{"compound": "LiYI3", "space_group": "P21/m", "method": "HSE06", "computed direct band gap [eV]": 0.92, "computed band gap with SOC [eV]": 0.88}